Calculated properties

DFT-r2SCAN run on BaScZn2 (space group No. 123) finished: shortest Zn–Zn distance = 2.74 Å, first-neighbor distance r(Sc–Zn) = 2.88 Å, first-neighbor distance r(Ba–Zn) = 3.53 Å
DFT-r2SCAN run on Ca3Ni2Ge8 (space group Cmmm) finished: ε_1 at 633 nm = -2.2, imaginary part of the dielectric function at 633 nm = 24
DFT-r2SCAN run on LaAuZnIn (space group F-43m) finished: L* value = 84, CIELAB a* = 0.00, color parameter b* = 17, chroma C* = 17
r2SCAN+rVV10 run on Sr2EuI6 (space group No. 12) finished: absolute difference between majority- and minority-spin VBM energies = 2.53 eV, energy of the other spin channel's band edge above the conduction band minimum = 0.26 eV
r2SCAN+rVV10 run on ordered Cs0.5Na0.5HgBr3 (space group No. 148) finished: computed band gap = 2.59 eV
DFT-r2SCAN run on Y2Pt4InSi3 (space group No. 115) finished: width of the hyperbolic frequency range = 0.00 eV, average imaginary part of the interband relative permittivity (800–2500 nm) = 25
DFT-r2SCAN run on La2NiPd4Sb3 (space group P-4m2) finished: net spin moment = 0.00 μ_B/atom
DFT-r2SCAN run on Rb2NaErF6 (space group Fm-3m) finished: occupation n_4p per Rb atom = 6.0, band center ε_4p − E_VBM of occupied Rb states = -6.86 eV, occupation n_5d per Er atom = 1.1, band center ε_5d − E_VBM of occupied Er states = -1.36 eV, occupation n_2p per F atom = 5.7, band center ε_2p − E_VBM of occupied F states = -0.71 eV